| crystal | case | theory | remark | mean O-Nb ICOHP for added O bonded to 3 Nb [eV] | average covalent bond order ICOBI between O and Nb for newly added O bonded to 3 Nb |
|---|---|---|---|---|---|
| initially bare Nb(110), after adsorbing 4.3 O per nm² | 0.92 nm² cell | r2SCAN+rVV10 | from a provisional projection | -4.42 | 0.59 |